Simulation summary

crystal & case & method & remark & result \\
\hline
AlN(0001) with 3/4 ML NH₂ and 1/4 ML NH₃ on the top-layer Al atoms & full inhibitor layer of butylphosphonic acid (bound by BuPO3H2 → PC4H10O3* + H*), in-plane cell area 1.00 nm², areal density of 4.0 molecules/nm² & r2SCAN+rVV10 & one edge is a state of the slab's back; the polar slab has an unscreened field; this layer may not form & highest occupied level of the slab (relative to vacuum) -6.20 eV; lowest unoccupied level of the slab (relative to vacuum) -4.28 eV \\
second intermediate in the aqueous cleavage of the Si-O bond of Si(OPO(OH)2)(OSiH3)2-OSiH3 (a cluster model of SiO2) by HF with H3O⁺ & 3 further explicit waters, etchant at 1 mol/L, its parts already together, associative path; at this point: adduct & B3LYP-D4/C-PCM & - & Si-O distance (bond to the leaving group) 1.912 Å; Si-F distance (new bond) 1.708 Å; angle between the new bond and the bond to the leaving group 177 degrees \\
rutile TiO2 with 2 Sc for Ti and 1 Mo for Ti in 8 formula units & lowest arrangement found, stress-free, space group Imm2, the ideal rutile cell's axes a ≤ b, single domain at 0 K and fixed strain & r2SCAN+rVV10 with PBEsol's Born charges and ε∞ & this method missed its lab check; the cell is polar, so this may be a frozen ferroelectric's response; undoped rutile TiO2 comes out much too soft & permittivity between fields of ±1 MV/cm (along b) 52.6; polarization induced by 1 MV/cm (along b, in the stiffer sense) 4.55 μC/cm²; energy density stored at 1 MV/cm (along b, in the stiffer sense) 2.25 J/cm³; polarization induced by 1 MV/cm (along b, in the softer sense) 4.60 μC/cm²; energy density stored at 1 MV/cm (along b, in the softer sense) 2.28 J/cm³ \\
Pt ad-cluster of 2 atoms on Al(111) & lowest-energy structure found, unreacted with the surface & PBEsol & the same calculation in r2SCAN+rVV10 missed its lab check; the program warned about an electronic state & binding energy per atom against free atoms (positive if bound) 6.84 eV \\